Computed values

At the LAK on r2SCAN geometries level, an O atom (bonded to 2 In and 1 Zn; 3.80 Å from the defect) at an O vacancy holding one H (charge +1; as H on metal; the missing O was bonded to 3 In and 1 Zn; nearest metals Zn at 1.7 Å, In at 2.2 Å, In at 2.5 Å, In at 2.6 Å and In at 3.4 Å) in amorphous phase of In-Ga-Zn-O with 3:1:2 cation stoichiometry (remark: such values missed their lab check; a learned potential made the glass; includes a lasting rearrangement of the glass) shows a quadrupole coupling C_Q of ¹⁷O of 5.07 MHz.

At the HSE06 on r2SCAN geometries level, an O atom (bonded to 1 In and 2 Ga; 2.27 Å from the defect) at interstitial H (charge +1; as a hydroxyl; nearest metals Ga at 2.4 Å, Zn at 2.6 Å, Zn at 2.8 Å, Ga at 2.8 Å and In at 3.0 Å) in amorphous In-Ga-Zn oxide (In:Ga:Zn = 1:1:2) (remark: such values missed their lab check; a learned potential made the glass) shows a quadrupole coupling C_Q of ¹⁷O of 5.27 MHz.

According to HSE06 on r2SCAN geometries, an O atom (bonded to 3 In; 3.46 Å from the defect) at an O vacancy holding one H (charge +1; as H on metal; the missing O was bonded to 3 In and 1 Zn; nearest metals In at 2.1 Å, In at 2.2 Å, Zn at 2.4 Å, In at 2.8 Å and In at 3.4 Å) in amorphous phase of In-Ga-Zn-O with 10:1:1 cation stoichiometry (remark: such values missed their lab check; a learned potential made the glass; the sign means little, as η is near 1) has a quadrupole coupling C_Q of ¹⁷O of -2.61 MHz.

At the LAK on r2SCAN geometries level, an O atom (bonded to 3 In at 2.04 to 2.12 Å) in amorphous phase of In-Ga-Zn-O with 4:2:3 cation stoichiometry (undefected host, quenched structure no. 2) (remark: such values missed their lab check; a learned potential made the glass) shows a quadrupole coupling C_Q of ¹⁷O of 5.75 MHz.

According to r2SCAN, an O atom (bonded to 2 Ga and 1 Zn at 1.86 to 1.94 Å) in a-GaZnO (Ga:Zn = 5:1) (undefected host, quenched structure no. 2) (remark: such values missed their lab check; a learned potential made the glass) has a quadrupole coupling C_Q of ¹⁷O of 5.63 MHz and a field-gradient asymmetry η of 0.60.

According to HSE06 on r2SCAN geometries, an O atom (bonded to 2 Ga and 1 Zn; 3.21 Å from the defect) at interstitial H (charge -1; as H on metal; nearest metals Ga at 1.6 Å, Zn at 1.8 Å, Ga at 3.0 Å, Zn at 3.2 Å and Ga at 3.3 Å) in low-density amorphous InGaZnO4 (5.24 g/cm³) (remark: such values missed their lab check; a learned potential made the glass; usually not the lowest form at this charge) has a quadrupole coupling C_Q of ¹⁷O of 5.42 MHz.

According to HSE06 on r2SCAN geometries, an O atom (bonded to 4 In at 2.13 to 2.24 Å) in a-InZnO (In:Zn = 2:1) (undefected host, quenched structure no. 2) (remark: such values missed their lab check; a learned potential made the glass) has a quadrupole coupling C_Q of ¹⁷O of 2.20 MHz.

At the LAK on r2SCAN geometries level, an O atom (neighbours Ga at 1.90 Å (which has 4 O), Ga at 2.06 Å (5 O), Ga at 2.09 Å (5 O), In at 2.32 Å (6 O); 2.08 Å from the defect) at an O vacancy holding one H (charge +1; as H on metal; the missing O was bonded to 1 In and 3 Ga; nearest metals Ga at 2.1 Å, Ga at 2.1 Å, In at 2.2 Å, Ga at 2.4 Å and Ga at 3.2 Å) in amorphous In-Ga oxide (In:Ga = 1:2) (remark: such values missed their lab check; a learned potential made the glass) shows a quadrupole coupling C_Q of ¹⁷O of 3.17 MHz and a field-gradient asymmetry η of 0.29.

At the HSE06 on r2SCAN geometries level, an O atom (bonded to 1 In, 1 Ga and 2 Zn; 2.85 Å from the defect) at an O vacancy holding two H (charge +2; as one H on metal and a hydroxyl; the missing O was bonded to 2 In and 2 Zn; nearest metals Zn at 1.9 Å, In at 2.2 Å, In at 2.2 Å, Zn at 2.6 Å and Zn at 3.5 Å) in amorphous phase of In-Ga-Zn-O with 2:1:1 cation stoichiometry (remark: such values missed their lab check; a learned potential made the glass) shows a quadrupole coupling C_Q of ¹⁷O of -2.59 MHz.

According to r2SCAN, an O atom (bonded to 1 Ga and 2 Zn at 1.84 to 1.89 Å) in amorphous phase of In-Ga-Zn-O with 1:3:6 cation stoichiometry (undefected host, quenched structure no. 3) (remark: such values missed their lab check; a learned potential made the glass) has a quadrupole coupling C_Q of ¹⁷O of 5.62 MHz and a field-gradient asymmetry η of 0.20.

At the HSE06 on r2SCAN geometries level, an O atom (bonded to 3 In and 1 Ga at 1.95 to 2.34 Å) in amorphous phase of In-Ga-Zn-O with 2:1:2 cation stoichiometry (undefected host, quenched structure no. 2) (remark: such values missed their lab check; a learned potential made the glass) shows a quadrupole coupling C_Q of ¹⁷O of -1.25 MHz.

At the HSE06 on r2SCAN geometries level, an O atom (bonded to 2 Ga and 2 Zn; 3.13 Å from the defect) at interstitial H (charge -1; as H on metal; nearest metals Ga at 1.5 Å, Zn at 2.2 Å, Zn at 2.3 Å, Zn at 2.9 Å and Zn at 3.4 Å) in a-GaZnO (Ga:Zn = 1:2) (remark: such values missed their lab check; a learned potential made the glass; usually not the lowest form at this charge) shows a quadrupole coupling C_Q of ¹⁷O of 2.81 MHz.

At the LAK on r2SCAN geometries level, an O atom (bonded to 3 In at 2.13 to 2.20 Å) in amorphous phase of In-Ga-Zn-O with 4:1:1 cation stoichiometry (undefected host, quenched structure no. 4) (remark: such values missed their lab check; a learned potential made the glass) shows a quadrupole coupling C_Q of ¹⁷O of 1.75 MHz.

According to r2SCAN with semicore states, an O atom (bonded to 1 Ga and 2 Zn at 1.83 to 1.94 Å) in a-GaZnO (Ga:Zn = 1:5) (undefected host, quenched structure no. 1) (remark: such values missed their lab check; a learned potential made the glass) has a quadrupole coupling C_Q of ¹⁷O of 5.26 MHz.

At the LAK on r2SCAN geometries level, an O atom (bonded to 2 Ga and 2 Zn at 1.85 to 2.12 Å) in a-GaZnO (Ga:Zn = 1:1) (undefected host, quenched structure no. 2) (remark: such values missed their lab check; a learned potential made the glass) shows a quadrupole coupling C_Q of ¹⁷O of 2.10 MHz.

At the HSE06 on r2SCAN geometries level, an O atom (of a hydroxyl; neighbours Zn at 2.01 Å (which has 4 O), In at 2.25 Å (5 O), In at 2.27 Å (6 O); H at 0.989 Å; 0.99 Å from the defect) at interstitial H (charge -1; as a hydroxyl; nearest metals Zn at 2.6 Å, In at 2.7 Å, In at 2.8 Å, In at 3.0 Å and Ga at 3.2 Å) in amorphous phase of In-Ga-Zn-O with 2:2:1 cation stoichiometry (remark: such values missed their lab check; a learned potential made the glass; metals trap two of the electrons, and in HSE06 such forms are almost never as stable as charge +1; includes a lasting rearrangement of the glass) shows a quadrupole coupling C_Q of ¹⁷O of -4.79 MHz and a field-gradient asymmetry η of 0.41.

At the r2SCAN level, an O atom (bonded to 1 In, 1 Ga and 2 Zn at 1.93 to 2.21 Å) in amorphous phase of In-Ga-Zn-O with 5:1:3 cation stoichiometry (undefected host, quenched structure no. 3) (remark: such values missed their lab check; a learned potential made the glass) shows a quadrupole coupling C_Q of ¹⁷O of 1.98 MHz and a field-gradient asymmetry η of 0.80.

At the HSE06 on r2SCAN geometries level, an O atom (bonded to 1 Ga and 2 Zn at 1.81 to 1.94 Å) in a-GaZnO (Ga:Zn = 2:1) (undefected host, quenched structure no. 2) (remark: such values missed their lab check; a learned potential made the glass) shows a quadrupole coupling C_Q of ¹⁷O of -4.07 MHz.

At the LAK on r2SCAN geometries level, an O atom (bonded to 1 In and 3 Zn at 1.98 to 2.12 Å) in a-InZnO (In:Zn = 1:3) (undefected host, quenched structure no. 4) (remark: such values missed their lab check; a learned potential made the glass; the sign means little, as η is near 1) shows a quadrupole coupling C_Q of ¹⁷O of 1.20 MHz.

At the r2SCAN level, an O atom (bonded to 1 In and 3 Zn; 3.02 Å from the defect) at interstitial H (charge -1; as H on metal; nearest metals Zn at 1.7 Å, Zn at 1.8 Å, In at 2.2 Å, Zn at 3.3 Å and Zn at 3.3 Å) in a-InZnO (In:Zn = 1:1) (remark: such values missed their lab check; a learned potential made the glass; usually not the lowest form at this charge; includes a lasting rearrangement of the glass) shows a quadrupole coupling C_Q of ¹⁷O of -1.79 MHz and a field-gradient asymmetry η of 0.48.

At the LAK on r2SCAN geometries level, an O atom (bonded to 3 Ga; 3.76 Å from the defect) at interstitial H (charge +1; as a hydroxyl; nearest metals Ga at 2.4 Å, Ga at 2.5 Å, In at 2.5 Å, Ga at 2.8 Å and Ga at 2.9 Å) in a-InGaO (In:Ga = 1:5) (remark: such values missed their lab check; a learned potential made the glass) shows a quadrupole coupling C_Q of ¹⁷O of 5.79 MHz.

At the LAK on r2SCAN geometries level, an O atom (bonded to 4 In; 3.47 Å from the defect) at an O vacancy (charge 0; the missing O was bonded to 2 In and 1 Ga; nearest metals Ga at 1.6 Å, In at 1.9 Å, In at 2.6 Å, In at 3.5 Å and In at 3.7 Å) in amorphous phase of In-Ga-Zn-O with 3:1:1 cation stoichiometry (remark: such values missed their lab check; a learned potential made the glass; it may ionize in a larger cell) shows a quadrupole coupling C_Q of ¹⁷O of 2.33 MHz.

At the HSE06 on r2SCAN geometries level, an O atom (bonded to 2 In and 1 Ga; 3.91 Å from the defect) at interstitial H (charge -1; as H on metal; nearest metals Zn at 1.7 Å, In at 2.0 Å, Zn at 3.0 Å, In at 3.0 Å and Zn at 3.5 Å) in amorphous phase of In-Ga-Zn-O with 2:1:3 cation stoichiometry (remark: such values missed their lab check; a learned potential made the glass; usually not the lowest form at this charge) shows a quadrupole coupling C_Q of ¹⁷O of 5.14 MHz.

According to r2SCAN, an O atom (bonded to 3 In at 2.04 to 2.14 Å) in In2O3 (amorphous) (undefected host, quenched structure no. 2) (remark: such values missed their lab check; a learned potential made the glass) has a quadrupole coupling C_Q of ¹⁷O of 5.60 MHz and a field-gradient asymmetry η of 0.25.